Simulation summary

1. electron-induced heterolytic dissociation Fe(CO)3(N2) → Fe(CO)3⁻ + N2⁺ in the gas phase: PBE0-D3(BJ)//ωB97X-D3(BJ) (remark: not checked against measurements; a ground state's spin is unsure) thermochemical threshold E_th(0 K) 14.83 eV
2. reaction Ir(EtCp)(cod)(g) + 39/2 H2(g) → Ir(s) + 15 CH4(g), cod: 1,5-cyclooctadiene: ωB97M(2) with measured sublimation enthalpies (remark: the same calculation in ωB97M-V missed its lab check) enthalpy of reaction at 298 K -13.01 eV
3. gaseous AlCl2(StBu), name: (tert-butanethiolato)dichloroaluminium: binary-encounter-Bethe (BEB) theory on Hartree-Fock orbitals with an ωB97M-V threshold (remark: not checked against measurements) electron-impact total ionization cross section (TICS) at 70 eV 22.1 Å², electron-impact total ionization cross section (TICS) at 100 eV 21.3 Å², electron-impact total ionization cross section (TICS) at 200 eV 16.5 Å², electron-impact total ionization cross section (TICS) at 500 eV 9.49 Å², electron-impact total ionization cross section (TICS) at 1000 eV 5.70 Å²
4. Ru (P63/mmc), in compression along [10-10], other stresses relaxed: r2SCAN strain energy at 0.8% compressive strain 1.5 meV/atom, strain energy at 2% compressive strain 9.2 meV/atom, strain energy at 4% compressive strain 38.2 meV/atom, strain energy at 6% compressive strain 89.5 meV/atom, strain energy at 8% compressive strain 164.8 meV/atom, strain energy at 10% compressive strain 263.7 meV/atom
5. clean TiN(100), reaction MoCp2H2 → MoH2(C5H5)* + C5H5* (MoCp2H2 = bis(cyclopentadienyl)dihydridomolybdenum) at a full inhibitor layer of acetylacetone (enol) (bound by Hacac → C5H7O2* + ½ H2; 3.4 per nm²), at a gas pressure of 10 Pa, in a 1.78 nm² simulation cell: transition-state theory on optB88-vdW//r2SCAN+rVV10 (remark: not checked against measurements; a structure isn't fully relaxed; from a constrained structure, not a true saddle; with estimated vibrations) Arrhenius E_a of the reaction from the adsorbed state at 250 °C 5.27 eV, base-10 logarithm of the unimolecular rate constant from the adsorbed state in s⁻¹ at 250 °C -38.4, log10 of the reaction probability at 250 °C -49.7
6. amorphous indium gallium zinc oxide with an atomic ratio of In:Ga:Zn = 1:1:4, 12 In atoms, sample 4, generated by quenching, no defect introduced: r2SCAN with semicore states (remark: such values missed their lab check, which had only other elements; a learned potential made the glass) mean absolute ¹¹⁵In NQCC (C_Q) over all In nuclei 223 MHz, average absolute nuclear quadrupole coupling constant (C_Q) of ¹¹⁵In for the 5 sites with 5-fold oxygen coordination 251 MHz, average absolute nuclear quadrupole coupling constant (C_Q) of ¹¹⁵In for the 7 sites with 6-fold oxygen coordination 203 MHz
7. Ni3Si (Pm-3m), Si_i center, displacing one Ni atom from its lattice site: r2SCAN + dilute-defect thermodynamics (remark: not checked against measurements; may not be converged with the cell's size) effective defect formation energy in the stoichiometric compound at low temperature 4.42 eV
8. interstitial B at the (110) twin boundary in NiSi with the MnP structure, areal solute density 1/0.68 nm⁻²: RPBE (remark: not checked against measurements) segregation energy for the energetically preferred site, interstitial solute in bulk NiSi as reference (negative = stable segregation) -0.51 eV
9. Al (Fm-3m), Se_Al center: PBEsol + defect scattering theory specific residual resistivity (dilute limit) 3.05 μΩ cm per at.%
10. the reaction Mo(CH2CHCHCH2)3* → Mo(CH2CHCHCH2)2(CH2CHCCH2)* + H* on Mo(110): optB88-vdW//rev-vdW-DF2 (remark: this method puts whole depositions too far uphill) surface reaction energy ΔE, each adsorbate in its own cell -0.55 eV
11. amorphous MoO3 with 4.1 OH per nm² (a model of molybdenum's native oxide), MoO2Cl2 adsorbed on a full inhibitor layer of butanethiol (bound by BuSH + OH* → C4H9S* + H2O; 4.1 per nm²), 1.46 nm² cell, gas at 10 Pa: transition-state theory on HSE06-D3(BJ)//r2SCAN+rVV10 (remark: not checked against measurements; one patch of a glass that a learned potential made; with estimated vibrations) log₁₀ of the equilibrium fractional surface coverage of the undissociated molecule at 400 °C, reactions excluded -7.9
12. amorphous indium gallium zinc oxide with an atomic ratio of In:Ga:Zn = 10:1:1, O atom (neighbours In at 2.02 Å (which has 5 O), In at 2.04 Å (5 O), In at 2.15 Å (4 O); 3.19 Å from the defect) at an O vacancy (charge 0; the missing O was bonded to 2 In and 1 Ga; nearest metals In at 1.7 Å, In at 1.8 Å, Ga at 2.2 Å, In at 3.6 Å and Zn at 3.8 Å): r2SCAN (remark: not checked against measurements; a learned potential made the glass; it may ionize in a larger cell; with the core hole its sign may differ) initial-state oxygen 1s core-electron binding energy minus its mean value in the film without defects -0.46 eV, initial-state O 1s core-level shift (CLS) from the same atom's binding energy in the pristine structure -0.77 eV